At the rev-vdW-DF2 level, an isolated sheet of trigonal MoSeTe in P3m1, No. 156 (1L) (remark: doubtful) shows an electron affinity χ of 4.39 eV.
At the PBE level, orthorhombic TaNbN<sub>2</sub> (tantalum niobium nitride) in Imm2, No. 44 shows an electronic density of states near the Fermi level (within about 0.4 eV) of 0.089 states/eV per atom.
According to RPBE, an isolated sheet of monoclinic TiSnS<sub>2</sub>Se<sub>2</sub> in P2/m, No. 10 (1L) (remark: doubtful: it includes the strain energy of another functional's geometry) has a cleavage energy of -0.24 J m-2.
At the PBEsol+D3(BJ) level, a neutral Zn vacancy in zinc-blende ZnS in F-43m (32-atom cell, S-rich) (remark: doubtful: it includes the strain energy of another functional's geometry) shows an energy of formation of 2.57 eV.
According to HSE06@PBE, monoclinic WMoSe<sub>2</sub>Te<sub>2</sub> in Cm, No. 8 has a calculated band-gap energy of 1.16 eV.
According to PET-OMat-S (machine-learned potential), Pb substituting for In in InBN2 in P-4m2 (1 in 8) has a substitutional energy of 2.39 eV.
At the HSE06@PBE level, wurtzite magnesium telluride (10-10) in P6<sub>3</sub>mc, No. 186 (t<sub>film</sub> = 12.0 Å) shows a calculated minimum direct band gap of 3.186 eV. In the lab, bulk MgTe (β, wurtzite, P63mc) shows a band gap of 3.49 eV (direct).
At the r2SCAN+D3(BJ) level, monoclinic Ga<sub>8</sub>Te<sub>3</sub>Se<sub>3</sub>S<sub>2</sub> in Pm, No. 6 shows an average volume per atom of 25.9 Å³ per atom.